DFT results

Compound & Theory & Energy relative to the P63/mmc phase [meV atom⁻¹] \\
\hline
wurtzite boron nitride & DFT-LDA & -46.67 \\